| Formula | Symmetry | Method | Incompressibility [GPa] |
|---|---|---|---|
| In2MgCu2S5 | No. 8 | r²SCAN | 70 |